According to TM, Hf4ZrC2N3(110) surface (space group C2/m) (9.1 Å film) has a work function of 4.0 eV.
According to r²SCAN, FrAgSnCl5F (space group P1) (remark: doubtful: two programs disagree under PBEsol) has a computed band gap of 2.5 eV.
At the HSE12 level, KAg2AlF6 (space group R-3) shows a computed widest gap near the Fermi level of 5.188 eV and a computed gap between filled and empty levels of 5.188 eV.
According to GGA-PBEsol, RhGa4Al (space group I4/mcm) has a volume of 16 Å³/atom.
At the r²SCAN+SOC level, the V_{Pt}⁰ defect in La2RhPtZn4 (space group Amm2) (32-atom cell) shows a density of states within about 0.4 eV of the Fermi level of 0.456 states/eV per atom.
According to SOGGA, a neutral In-on-Pt antisite (8-fold site) in BaPt4In6 (space group P-6m2) (33-atom cell) has a density of states within about 0.4 eV of the Fermi level of 0.360 states/eV per atom.
At the HSE level, ZnAl(110) surface (space group P4/mmm) (6.0 Å film) shows a computed band gap of 0.0 eV.
At the r²SCAN level, the (001) surface of Nb6Mo5Al (space group Immm) (13.6 Å film) shows a mean distance to the nearest neighbour of 2.721 Å, a distance between the film's outermost nuclei of 11.36 Å and a shortest distance between two atoms of 2.628 Å.